{"compound": "water-solvated [Pt(NO3)(OH)(H2O)2] complex", "system": "square planar, singlet, ligand bound by 1 O; ligand, in any protonation state: nitrate", "method": "ωB97M-V/SMD//B3LYP-D4 with 12 explicit outer waters", "combined IAO charge of all outer-sphere H2O molecules [e]": 0.13}
{"compound": "water-solvated [WO(C7H4O3)(OH)2(H2O)] complex", "system": "octahedral, singlet, ligand bound by 1 carboxyl O and 1 phenolic O; ligand, in any protonation state: salicylate", "method": "ωB97M-V/SMD//B3LYP-D4 with 12 explicit outer waters", "combined IAO charge of all outer-sphere H2O molecules [e]": 0.19}